HISS run on polar-face SiO₂/4H-SiC structure with one C atom near the interface replaced by Si, 1.1 Å into the 4H-SiC from interface 1, the Si face, (0001), of 4H-SiC against SiO2, at a site bonded to 4 Si (remark: one site in one model; shallow levels aren't counted) finished: stable charge with the Fermi level at the VBM of 4H-SiC = 2 e, stable charge with the Fermi level at the CBM of 4H-SiC = 0.00 e